First-principles data

Task: estimate the PBEsol (partly with r²SCAN force constants) + T-matrix and Boltzmann transport result for Se on C's site in 3C-SiC in F-43m (charge +1, 1 unpaired electron, no free-carrier scattering) (remark: the same calculation in r2SCAN missed its lab check on dopants that give free carriers; the defect's scattering is probably a little low; leaves out scattering by the defect's spin or reorientation; may not be converged in the phonon mesh).
Answer: phononic thermal conductivity at 300 K with 1 × 10¹⁷ defects per cubic centimeter 479 W m-1 K-1, kL (300 K, defect conc. 1e18 cm⁻³) 455 W m-1 K-1, kL (300 K, defect conc. 1e19 cm⁻³) 361 W m-1 K-1 and lattice thermal conductivity κL (300 K, 1e20 defects/cm³) 197 W m-1 K-1